Computed values

| formula | symmetry | functional | result |
|---|---|---|---|
| Y2NiRh3 | R-3m | DFT (r2SCAN) | ε_2^inter(0.5 eV) 81; ε_2^inter(0.75 eV) 65; ε_2^inter(1 eV) 57; ε_2^inter(1.25 eV) 47; ε_2^inter(1.5 eV) 36; ε_2^inter(2 eV) 21 |
| Y7Ge3N2 | Cmmm | DFT (r2SCAN) | ε_2^inter(0.5 eV) 37; ε_2^inter(0.75 eV) 26; ε_2^inter(1 eV) 23; ε_2^inter(1.25 eV) 17; ε_2^inter(1.5 eV) 13; ε_2^inter(2 eV) 11 |
| ZrZn3 | Pmmn | DFT (r2SCAN) | ε_2^inter(0.5 eV) 57; ε_2^inter(0.75 eV) 38; ε_2^inter(1 eV) 23; ε_2^inter(1.25 eV) 22; ε_2^inter(1.5 eV) 20; ε_2^inter(2 eV) 13 |
| Ag2Al3 | P1 | DFT (r2SCAN) | ε_2^inter(0.5 eV) 172; ε_2^inter(0.75 eV) 77; ε_2^inter(1 eV) 57; ε_2^inter(1.25 eV) 38; ε_2^inter(1.5 eV) 27; ε_2^inter(2 eV) 19 |
| CaIr2Ga2 | I4/mmm | DFT (r2SCAN) | ε_2^inter(0.5 eV) 14; ε_2^inter(0.75 eV) 14; ε_2^inter(1 eV) 31; ε_2^inter(1.25 eV) 49; ε_2^inter(1.5 eV) 28; ε_2^inter(2 eV) 16 |
| GdCu | Pm-3m | DFT (r2SCAN) | ε_2^inter(3 eV) 8.9; ε_2^inter(5 eV) 10 |
| La7C2Bi3 | Cmmm | r2SCAN+rVV10 | ε_2^inter(0.5 eV) 49; ε_2^inter(0.75 eV) 26; ε_2^inter(1 eV) 13; ε_2^inter(1.25 eV) 12; ε_2^inter(1.5 eV) 10; ε_2^inter(2 eV) 12 |
| BaAg2BS4 | I-42m | DFT (r2SCAN) | ε_2^inter(3 eV) 0.61; ε_2^inter(5 eV) 6.8 |